Computed values

| formula | space group | case | method | result |
|---|---|---|---|---|
| TiSn3S8 | R-3m | Bi substituting for Sn, 1 in 6 | HSE | theoretical energy gap between occupied and unoccupied states 0.000 eV |
| triclinic AgBa₂Cu₂NaO₄ | P-1 | substitutional Pd impurity at the Cu site (Pd_Cu) (6-fold site), sublattice concentration 1/6 | GGA-PBE | cell parameter a 5.528 Å; cell parameter along the b axis 6.381 Å; length of lattice vector c 6.888 Å; avg. dopant–NN distance (2 neighbors) 1.976 Å; per-atom volume change ΔV/V_0 1.040 % |